Computed values

## BaMoO3(SeO3) [P21/c], interstitial O
HSE results
(2+/+) defect level above the top of the valence band: 0.69 eV
(2+/+) defect level below the bottom of the conduction band: 3.73 eV
(+/0) defect level above the top of the valence band: 1.30 eV
(+/0) defect level below the bottom of the conduction band: 3.12 eV
(0/2-) defect level above the top of the valence band: 2.52 eV
(0/2-) defect level below the bottom of the conduction band: 1.90 eV

## BaMgBiF [P4/nmm], C on Bi's site
HSE results
(0/-) defect level above the top of the valence band: 0.71 eV
(0/-) defect level below the bottom of the conduction band: 0.79 eV

## AsGa, lithium–gallium defect pair (Li_i–Ga_As)
HSE results
(+/0) defect level above the top of the valence band: 0.15 eV
(+/0) defect level below the bottom of the conduction band: 1.20 eV
(0/-) defect level above the top of the valence band: 0.39 eV
(0/-) defect level below the bottom of the conduction band: 0.96 eV

## Wadsley–Roth Nb9O25P [#82], carbon substitutional on oxygen (C_O), site 8g at 0.05 0.12 -0.0
HSE results
remark: By its imaginary polar vibration the perfect crystal would distort at 0 K, and these numbers are for the undistorted form
(4+/+) defect level above the top of the valence band: 3.10 eV
(4+/+) defect level below the bottom of the conduction band: 0.59 eV

## baryte (BaO4S), fluorine substitutional on oxygen (F_O), site 4c at 0.19 0.25 0.55
r2SCAN with HSE06 band edges results
(0/-) defect level above the top of the valence band: 3.57 eV
(0/-) defect level below the bottom of the conduction band: 4.54 eV

## AgNbRb2S4 [#70], sulfur-site vacancy (V_S)
DD-RSH-CAM results
remark: further charges may be stable
(+/0) defect level above the top of the valence band: 1.81 eV
(+/0) defect level below the bottom of the conduction band: 2.41 eV

## antiperovskite IK3O, oxygen-site vacancy (V_O)
HSE results
remark: further charges may be stable
(2+/+) defect level above the top of the valence band: 0.56 eV
(2+/+) defect level below the bottom of the conduction band: 1.81 eV
(+/0) defect level above the top of the valence band: 1.98 eV
(+/0) defect level below the bottom of the conduction band: 0.39 eV

## alpha-quartz GeO2 [P3121], Y on Ge's site
HSE results
remark: Y_Ge can rearrange into a lower defect; the host may rearrange around Y_Ge(+1); the host may rearrange around Y_Ge(+2); a lower state of Y_Ge(+2) may be missing
(2+/+) defect level above the top of the valence band: 0.53 eV
(2+/+) defect level below the bottom of the conduction band: 4.94 eV